First-principles data

DFT-PBEsol gives monoclinic BaCuSbTe3 (space group P21/m) (remark: without LO-TO splitting) a maximum zone-center phonon frequency (no LO-TO splitting) of 164 cm-1.

DFT (LDA) gives the (110) surface of antifluorite Mg2Ge (space group Fm-3m) (13.5 Å film) an E_surf of 0.9 J m⁻².